DFT results

DFT (r2SCAN) predicts that Pt6CoV [P4/mmm, #123] has a calculated bandgap of 0.0 eV.
hybrid DFT (HSE06) gives ScH2Cl [R-3m, #166] a calculated bandgap of 0.8 eV.
DFT (r2SCAN) gives Ni3PdN [Cmmm] a calculated bandgap of 0.0 eV.
DFT (r2SCAN) predicts that AuYOSe [Cmme, #67] has a calculated bandgap of 0.8 eV.
hybrid DFT (HSE06) gives IrCsGe [P4/nmm, #129] a calculated bandgap of 0.0 eV.
hybrid DFT (HSE06) predicts that TaScO4 [Pnc2, #30] has a calculated bandgap of 5.3 eV.
DFT (r2SCAN) gives YbTm2S4 [Pnma, #62] (remark: 4f levels left out) a calculated bandgap of 0.0 eV.
hybrid DFT (HSE06) predicts that Mg5BaSi3 [Cmcm, #63] has a calculated bandgap of 0.1 eV.
hybrid DFT (HSE06) gives Ca3Rb4Cl10 [I4/mmm, #139] a calculated bandgap of 6.3 eV.
r²SCAN+rVV10 predicts that NdLaNa2Se4 [P2/m, #10] (remark: 4f levels left out) has a calculated bandgap of 2.2 eV.
DFT (r2SCAN) predicts that SnZnAu6Ba2 [C2/m, #12] has a calculated bandgap of 0.0 eV.
hybrid DFT (HSE06) gives CsTlTiSe3 [C2/m] a calculated bandgap of 2.2 eV.
hybrid DFT (HSE06) gives VLi2F5 [C2/c, #15] a calculated bandgap of 3.7 eV.
hybrid DFT (HSE06) predicts that Na3Tl2AcO6 [C2/m] has a calculated bandgap of 1.8 eV.
hybrid DFT (HSE06) gives COS [R3m, #160] a calculated bandgap of 5.9 eV.
DFT (r2SCAN) gives In4MgCa2Ba [R-3m, #166] a calculated bandgap of 0.0 eV.
hybrid DFT (HSE06) predicts that CrNi2Se3 [P21/m, #11] has a calculated bandgap of 0.0 eV.
DFT (r2SCAN) predicts that AlCu2Pd3 [Cmmm, #65] has a calculated bandgap of 0.0 eV.
DFT (r2SCAN) gives Al3Mn4V2C3 [C2/c, #15] a calculated bandgap of 0.0 eV.
hybrid DFT (HSE06) predicts that EuO(OH) [P21/m] has a calculated bandgap of 3.1 eV.
hybrid DFT (HSE06) predicts that α-Na3PO4 [P-421c, #114] has a calculated bandgap of 6.2 eV.
hybrid DFT (HSE06) predicts that Cr9Ga3BaO19 [P63mc, #186] has a calculated bandgap of 3.7 eV.
r²SCAN+rVV10 predicts that C3H7N3O3S [P21/c] has a calculated bandgap of 5.0 eV.
hybrid DFT (HSE06) predicts that CoThAs [P-3m1, #164] has a calculated bandgap of 0.0 eV.
DFT (r2SCAN) predicts that RuBaPoO6 [P312, #149] has a calculated bandgap of 1.0 eV.
r²SCAN+U+rVV10 predicts that TiHgCl3 [P-1, #2] has a calculated bandgap of 0.2 eV.
DFT (r2SCAN) predicts that Ti2V2W3 [R-3m] has a calculated bandgap of 0.0 eV.
hybrid DFT (HSE06) gives Gd2WO6 [C2/c] a calculated bandgap of 4.1 eV.
GW (G0W0@r²SCAN) predicts that Se2O5 [P21/c, #14] has a calculated bandgap of 5.8 eV.
hybrid DFT (HSE06) gives Ni2RuSe4 [P-1] a calculated bandgap of 0.0 eV.
hybrid DFT (HSE06) gives C4H8N2OS [P21/c] a calculated bandgap of 4.1 eV.
DFT (r2SCAN) predicts that Pd2NdSi [Pnma, #62] (remark: 4f levels left out) has a calculated bandgap of 0.0 eV.